[optB88-vdW] orthorhombic B4Ni5RhSc2 in Cmmm (remark: doubtful: the cell and its end members may not have kept one structure): mixing enthalpy with respect to P6/mmm ScRh3B2 and P6/mmm ScNi3B2 = -5.753 meV atom⁻¹